DFT results

1. BaC2 (space group C2/m): HSE06 mean distance from the Ba site to its 9 nearest neighbours 3.100 Å